Simulation summary

Task: estimate the TASK on r2SCAN geometries result for Sb_Ge-doped rutile-type GeO2 (P42/mnm) at 4.17% Ge-site occupancy (1.5×10^21 cm^-3) (neutral dopants on a regular lattice, r2SCAN cell of the dopant-free crystal, SOC off) (remark: not checked against measurements).
Answer: εF − εc for rigid undoped-host bands at matched electron concentration 1.215 eV and g(EF) of the undoped host in the rigid-band model at equal electron concentration 2.4e+21 per eV per cm³

Q: What does HSE06 (partly with r2SCAN force constants) + T-matrix and Boltzmann transport give for a substitutional I impurity at the C site (IC) in zinc blende CSi (q = +1, n_def = 1 × 10²⁰ cm⁻³, no scattering by free carriers) (remark: the same calculation in r2SCAN missed its lab check on dopants that give free carriers; the defect's scattering is probably a little low; from a small supercell, whose images affect the defect strongly)?
A: The mean inverse phonon lifetime at 2 THz from defect-induced force-constant changes alone is 0.13 ns⁻¹, the mean inverse phonon lifetime at 3 THz from defect-induced force-constant changes alone is 0.91 ns⁻¹, the mean inverse phonon lifetime at 4 THz from defect-induced force-constant changes alone is 5.3 ns⁻¹, the mean inverse phonon lifetime at 6 THz from defect-induced force-constant changes alone is 280 ns⁻¹, the mean inverse phonon lifetime at 8 THz from defect-induced force-constant changes alone is 110 ns⁻¹ and the mean inverse phonon lifetime at 12 THz from defect-induced force-constant changes alone is 110 ns⁻¹.

Task: estimate the r2SCAN ΔSCF on r2SCAN+rVV10 geometries result for an O atom (in CH3O3S, which has no bond to the surface; bonded to S; accepting an H bond from N; one of 3 alike) of reacted MeSO3H (split into CH3O3S (with no bond to the surface) and H (on N)) on TiN(111) with a complete NH monolayer at the would-be N positions (surface coverage 1.08 nm⁻²) (remark: not checked against measurements; an idealized termination; other products may be lower).
Answer: initial-state part of the O 1s shift (relative to O bonded to S in gaseous MeSO3H, after adding the adsorbate-free surface's work function) -2.72 eV

Task: estimate the r2SCAN on r2SCAN+rVV10 geometries result for the adsorbed product of the step AlMe3 → AlMe2* + Me* on bare MgO (100) substrate (surface coverage 0.71 nm⁻²) (remark: the product may have lower forms).
Answer: vacuum level with the adsorbate relative to that of the adsorbate-free surface 0.98 eV

Task: estimate the LAK on r2SCAN geometries result for an In atom (bonded to 5 O at 2.06 to 2.30 Å) in amorphous In-Zn oxide (In:Zn = 2:1) (defect-free, quenched sample 8) (remark: such values missed their lab check, which had only other elements; a learned potential made the glass).
Answer: C_Q(¹¹⁵In) -129 MHz

Task: estimate the HSE06 on r2SCAN geometries result for heavily germanium-doped InAlP2 (P-4m2) with 12.5% indium-site substitution (1.4×10²¹ cm⁻³) (chemically ordered alloy, periodic neutral impurities, r2SCAN lattice of the undoped host, spin-orbit coupling neglected) (remark: not checked against measurements; one dopant per cell can't show mixed charge states).
Answer: number of free charge carriers in the host bands per impurity atom 0.00

Q: What does r2SCAN on HSE06 geometries give for an oxygen divacancy (VO–VO) in theta-Al2O3 (charge +1, spin 1/2, on the O site with 3 Al at a mean 1.83 Å and the O site with 3 Al at a mean 1.79 Å, about C1 symmetry, nucleus: O with 3 Al at 1.76 to 1.84 Å, 3.47 Å from the atom with the most spin) (remark: this charge is never the stable one)?
A: The quadrupolar coupling constant χ of oxygen-17 is 4.10 MHz and the Voronoi atomic spin population ρ is 0.024 electrons.

Q: What does r2SCAN+rVV10 on rev-vdW-DF2 geometries give for an ordered monolayer of the alkyne C12H5F17 (R-C≡CH → RCC* + ½ H2, R = 1H,1H,2H,2H-perfluorodecyl) on uncoated RuAl(110) substrate (packing density 3.19 molecules/nm², 2 per supercell) (remark: not checked against measurements; r2SCAN+rVV10's magnetism here may be an artefact)?
A: The reaction energy per molecule relative to the uncoated surface and gas-phase molecules (negative = favorable) is -3.24 eV and the work function of the surface without the monolayer is 4.81 eV.

Q: What does HSE06 give for the Y-Y pair (YZr–YZr) in HfO4Zr (Pc) (polar orthorhombic phase, Hf and Zr in alternate (001) planes, charge -1, spin 1/2, about C1 symmetry, nucleus: Y with 8 O at 2.15 to 3.05 Å, part of the defect, 2.4 Å from the atom with the most spin) (remark: this charge is never the stable one; the isotropic part lacks core polarization)?
A: The isotropic hyperfine constant a of yttrium-89 is 1.18 MHz and the Y-89 axial HFCC b (A∥ = a_iso + 2b) is -0.59 MHz.

Q: What does r2SCAN+rVV10 give for non-polar orthorhombic (Pbcn) HfO2 with Sr on 6.25% of the cation sites and compensating vacancies on 3.12% of the O sites, with the dopants filling adjacent cation planes in turn, normal to the polar phase's c axis (stress-free, Hf30Sr2O62 cell) (remark: not checked against measurements)?
A: The relative energy (polar Pca2_1 phase = 0) is 85.2 meV per formula unit.

Q: What does HISS give for the vacancy-Sn pair (VO–SnIn) in bixbyite In2O3 (Ia-3) (on In bonded to 6 O at 2.19 Å on average, magnetization 0 μB per cell at charge +3 and 1 μB per cell at charge +2) (remark: one charge is never the lowest (negative U); the pair isn't bound at some charges; from an extrapolated curve; such values missed their lab check)?
A: The Franck–Condon shift dFC in charge state +2, from the geometry of charge state +3 is 0.58 eV and the mean number of phonons emitted (Huang–Rhys factor) on relaxing in charge state +2 from the charge +3 geometry is 19.

Q: What does r²SCAN give for Al3Sc (Pm-3m) (L12 phase, triaxial (hydrostatic) tensile loading) (remark: not checked against measurements; approximate; only a few wavevectors were tested)?
A: The ideal strength (true stress, limited by phonon instability) is 14.9 GPa and the average nominal linear strain at the onset of instability is 11.1 %.

Task: estimate the HSE06 on r2SCAN geometries result for an O atom (bonded to 3 In; to 4 In without the defect; 2.40 Å from the defect) at an O vacancy holding two H (charge +2; as one H on metal and a hydroxyl; the missing O was bonded to 2 In, 1 Ga and 1 Zn; nearest metals Zn at 1.8 Å, Ga at 1.9 Å, In at 2.8 Å, In at 2.8 Å and In at 3.2 Å) in amorphous indium gallium zinc oxide with an atomic ratio of In:Ga:Zn = 3:2:1 (remark: such values missed their lab check; a learned potential made the glass; the sign means little, as η is near 1).
Answer: NQCC C_Q for ¹⁷O -4.95 MHz

Q: What does LAK on r2SCAN geometries give for a Ga atom (bonded to 5 O at 1.85 to 2.18 Å) in a-Ga-Zn-O (cation ratio Ga:Zn = 1:1) (quenched, defect-free, sample ID 5) (remark: such values missed their lab check; a learned potential made the glass)?
A: The ⁷¹Ga quadrupolar coupling constant C_Q is -17.5 MHz.

Task: estimate the binary-encounter-Bethe (BEB) theory on G0W0 levels//ωB97X-D3(BJ) result for gaseous HfCl2(OMe)2 (name: dichlorodimethoxohafnium) (remark: not checked against measurements).
Answer: total electron-impact ionization cross section at 100 eV 19.9 Å², total electron-impact ionization cross section at 200 eV 16.0 Å², total electron-impact ionization cross section at 500 eV 9.43 Å² and total electron-impact ionization cross section at 1000 eV 5.73 Å²

Task: estimate the HSE06 on r2SCAN geometries result for an O atom (bonded to 1 In and 3 Zn; 3.23 Å from the defect) at an O vacancy holding one H (charge -1; as H on metal; the missing O was bonded to 4 Zn; nearest metals Zn at 1.7 Å, Zn at 1.7 Å, Zn at 1.9 Å, Zn at 2.3 Å and Zn at 3.2 Å) in a-In-Zn-O (cation ratio In:Zn = 1:2) (remark: such values missed their lab check; a learned potential made the glass; it may ionize in a larger cell; metals trap two of the electrons, and in HSE06 such forms are almost never as stable as charge +1).
Answer: NQCC C_Q for ¹⁷O 3.59 MHz

Q: What does BEEF-vdW on rev-vdW-DF2 geometries give for an ordered monolayer of the carboxylic acid C9H18O2 (R-COOH → RCOO* + H*, R = octyl, H* on a surface anion) on uncoated RuO2(110) substrate (remark: this kind of calculation missed its lab check; r2SCAN+rVV10's magnetism here may be an artefact; at one density or more, not every molecule is bonded to the surface; at one density or more, protons moved, so the layer isn't quite the equation's product; at one density or more, without spin, though the layer may be magnetic)?
A: The grafting density giving the lowest per-molecule energy (of 2.55, 3.4 and 5.1) is 2.55 molecules/nm².

Q: What does r²SCAN give for the Mg-Ga pair (MgGa–GaAs) in AsGa (global-minimum configuration found for each charge state) (remark: one charge would lose its carrier to a band)?
A: The transition level (+3/0) above Ev is -0.24 eV, the pressure dependence of the (+3/0) level above EV, d(ET − EV)/dP is -24 meV/GPa and the ∂(E_CBM − ε(+3/0))/∂P is 134 meV/GPa.

Task: estimate the r²SCAN result for a substitutional Be impurity at the B site (BeB) in zinc blende BN (charge -1, atom: B with 4 N at 1.52 to 1.58 Å, 2.5 Å from the defect).
Answer: QTAIM atomic charge of B in the ground state 2.20 e and B Bader charge variation ΔQ with respect to the perfect lattice 0.01 e

Task: estimate the PBEsol on r2SCAN geometries result for rhenium in place of an nickel atom in amorphous Ni60Nb40 (averaged over sites) (remark: not checked against measurements; a learned potential made the glass; only 2 sites gave a value).
Answer: substitutional energy with respect to bulk rhenium and bulk nickel 0.85 eV

Q: What does r²SCAN give for O_i near the interfaces of the Hf0.5Zr0.5O2/SiO2/Si(001) stack (0.9 Å into the amorphous SiO2 from interface 1, the upper (001) face of Si against SiO2, bonded to 2 Si at charge +1, bonded to 2 Si at charge -2, Fermi level at the VBM of Si, against O2 molecules) (remark: one site in one model; the defect moves or rebonds away from this site; not converged with the cell's size; its depth differs with its charge; not checked against measurements)?
A: The formation energy of the defect with charge q = -2 is -2.54 eV.

Q: What does HSE06 give for As at an interstitial site (As_i) in GaP (remark: a lower state may be missing; the guest may have taken a host atom's site; this method missed its lab check on levels)?
A: The Franck–Condon shift for hole capture at charge -1 is 0.27 eV, the avg. phonon energy (h⁺ capture at q = -1) is 29 meV and the classical barrier height Eb for nonradiative h⁺ capture at q = -1 is 1.13 eV.

Task: estimate the r2SCAN+rVV10 result for the band of the O-H stretch of weakly hydrogen-bonded OH bonded to Si (one mode per cell) at the reacting site after the step O-H* + Ru(EtCp)(dmpd) → O-Ru(dmpd)* + EtCpH (dmpd = 2,4-dimethylpentadienyl) on hydroxylated (101) face of α-cristobalite SiO2 with 4.9 OH nm⁻² present as single silanols (1.6 nm² per periodic cell) (remark: such values missed their lab check in r2SCAN+rVV10; the product may have lower forms; rough for a hydrogen-bonded group).
Answer: anharmonic wavenumber ν̃_anh (Morse approximation) 3156 1/cm

Q: What does HSE06 give for a Si dangling bond (backed by two O and one Si) with added S near the interface of SiO2 on Si(001) (model 2) (0.9 Å from interface 1 on the amorphous SiO2 side) (remark: one site in one model; the passivant also bonds to other atoms)?
A: The integrated spin density in charge state +1 is 0.00 μB, the d_min of the S atom (bond to O, q = +1) is 1.754 angstrom and the IAO charge of the S atom, charge state +1 is 0.10 e.

Q: What does r2SCAN+rVV10 give for the etch step Cl2(g) → Cl (held as an anion, near the surface but with no covalent bond to it) + Cl (on 1 Se) (Cl2 breaking its Cl-Cl bond) on monolayer WSe2 (1.51 nm² cell) (remark: not checked against measurements)?
A: The E(TS) − E(adsorbed reactants) is 1.17 eV, the relative TS energy (separated reactants = 0) is 0.89 eV and the energy barrier for the reverse reaction is 0.20 eV.

Task: estimate the ωB97M-V//ωB97X-D3(BJ) result for gaseous Ru(cyclo[CH2CH2CHCHCH2CHCHCH])(CO)3.
Answer: ground-state multiplicity 2

Q: What does RPBE give for a P adatom on Cu(110) (remark: the same calculation in r2SCAN+rVV10 missed its lab check on barriers)?
A: The Ed (hopping, easiest direction) is 0.391 eV and the Ea for hopping along the second-fastest diffusion direction is 1.423 eV.

Task: estimate the r2SCAN with a full core hole result for an O atom (neighbours Ga at 1.85 Å (which has 4 O), Ga at 1.90 Å (5 O), In at 2.12 Å (6 O); 3.77 Å from the defect) at an O vacancy (charge +2; the missing O was bonded to 2 Ga and 1 Zn; nearest metals Zn at 2.0 Å, Ga at 2.4 Å, Ga at 3.0 Å, Zn at 3.5 Å and In at 3.6 Å) in amorphous indium gallium zinc oxide with an atomic ratio of In:Ga:Zn = 1:4:1 (broadening width 1 eV, energies corrected to reproduce the experimental peak in ZnO) (remark: not checked against measurements; a learned potential made the glass).
Answer: σ_peak (O K-edge absorption, 1st of 2 peaks) 1.10 Mb and peak absorption cross section at the oxygen K edge (2nd peak out of 2) 0.95 Mb

Q: What does DD-PBE0 on HSE06 geometries give for Mg on Al's site next to Y on Al's site in wurtzite AlN (P63mc) (charge +1, spin 1, about C1 symmetry, nucleus: Al with 4 N at 1.86 to 1.90 Å, 3.66 Å from the atom with the most spin)?
A: The quadrupole coupling constant CQ(²⁷Al) is 4.85 MHz and the Voronoi atomic spin population ρ is -0.004 electrons.

Q: What does HSE06 give for interstitial O atom in the vicinity of the a-HfO2/a-Al2O3 interface (1.8 Å from interface 1 in a-HfO2, coordinated by 2 Al and 1 O in the +2 charge state and by 4 Al in the -2 charge state) (remark: one site in one model; the defect moves or rebonds away from this site; not converged with the cell's size; its depth differs with its charge; this method missed its lab check)?
A: The 0/-2 CTL referenced to the VBM of amorphous HfO2 is 1.78 eV, the Ec − E(0/-2), amorphous HfO2 is 3.78 eV, the 0/-2 CTL referenced to the VBM of amorphous Al2O3 is 1.92 eV and the Ec − E(0/-2), amorphous Al2O3 is 3.52 eV.

Task: estimate the r2SCAN+rVV10 result for polar orthorhombic (Pca21) Hf0.5Zr0.5O2 (clamped to the polar phase's (101) plane at +2% biaxial strain, in its own lowest orientation, one quasi-random Hf16Zr16O64 cell) (remark: not checked against measurements).
Answer: energy referenced to the polar Pca21 film 0.0 meV per formula unit

Q: What does HSE06 on r2SCAN geometries give for cubic SrTiO3 (Pm-3m) with Mo on 12.5% of the Ti sites (2.1×10²¹ cm⁻³) (periodic array of neutral dopants, at the undoped r2SCAN lattice, no spin-orbit coupling) (remark: not checked against measurements; its carriers are neither clearly free nor bound)?
A: The calculated mean energy of the lowest majority-spin Mo d gap level relative to the VBM is 2.56 eV, the calculated bottom of the lowest majority-spin Mo d level in the gap (above the valence band edge) is 2.39 eV, the calculated top of the lowest majority-spin Mo d-derived in-gap level above the valence band maximum is 2.83 eV, the filling of the lowest majority-spin Mo d level in the gap is 98 % and the share on Mo of the lowest majority-spin Mo d level in the gap is 64 %.